DFT results

[r2SCAN] CaLa2TiO6 in R-3 (remark: without LO-TO splitting): highest Γ-point phonon frequency = 695 cm⁻¹
[LDA] CdMn2SnO6 in R3 (remark: doubtful: it includes the strain energy of another functional's geometry): ΔH_f = -1.7 eV/atom